Calculated properties

According to r²SCAN + T-matrix and Boltzmann transport, a Cu interstitial in 3C-SiC [F-43m, cubic] (defects of charge +1, ignoring scattering from mobile carriers) (remark: this method missed its lab check on dopants that give free carriers; the defect's scattering is probably a little low; may not be converged in the phonon mesh; rough, as it's largely extrapolated to long waves) has a lattice thermal conductivity at 300 K (1e21 defects/cm³) of 84.1 W/(m K).